* RbTbS2 (R-3m), holes: r²SCAN+SOC thermopower S with 1e+18 carriers/cm³ at 600 K 639 uV/K, thermopower S with 1e+19 carriers/cm³ at 600 K 442 uV/K, thermopower S with 1e+20 carriers/cm³ at 600 K 255 uV/K, thermopower S with 1e+21 carriers/cm³ at 600 K 109 uV/K
* BF₄Li (P3₁21, #152), p-type transport: r²SCAN+SOC (remark: The holes are so heavy that they may hop rather than move in bands, which the calculation assumes) thermopower S with 1e+18 carriers/cm³ at 600 K 947 uV/K, thermopower S with 1e+19 carriers/cm³ at 600 K 749 uV/K, thermopower S with 1e+20 carriers/cm³ at 600 K 550 uV/K, thermopower S with 1e+21 carriers/cm³ at 600 K 352 uV/K